DFT (PBEsol) gives the band of the O-H stretch of hydrogen-bonded OH bonded to Si (one mode per cell) at the reacting site before the step O-Hf(OMe)3* + H2S → O-Hf(OMe)2(SH)* + MeOH (earlier: Hf(OMe)4 monomer binds at O-H and loses OMe as MeOH) on hydroxylated (101) face of α-cristobalite SiO2 with 4.9 OH nm⁻² present as single silanols (simulation cell of 1.6 nm²) (remark: such values missed their lab check in r2SCAN+rVV10) a ν̃_harm of 3215 cm⁻¹.

DFT (PBEsol) predicts that the band of the symmetric Ru-F stretch of F bonded to three Ru (one mode per cell) at the reacting site before the step WF5* → WF4* + F* (earlier: WF6 dissociates at its bond to F) on bare Ru(0001) surface (simulation cell of 1.0 nm²) (remark: such values missed their lab check in r2SCAN+rVV10) has a ν̃_harm of 388 cm⁻¹.

r2SCAN+rVV10 gives the band of the O-H stretch of hydrogen-bonded OH bonded to two Hf (the higher in wavenumber of 2 such; one mode per cell) at the reacting site after the step O-H* + O-Hf(OH)3* → (O)2Hf(OH)2* + H2O (earlier: HfCl4 binds at O-H and loses Cl as HCl, then H2O replaces the grafted group's Cl with OH, releasing HCl (three times)) on hydroxylated monoclinic HfO2(-111) with terminal and bridging OH densities of 2.3 and 2.3 nm⁻² respectively (simulation cell of 1.3 nm²) (remark: such values missed their lab check in r2SCAN+rVV10; the product may have lower forms) a ν̃_harm of 3647 cm⁻¹ and an ω_harm (D in place of H) of 2655 cm⁻¹.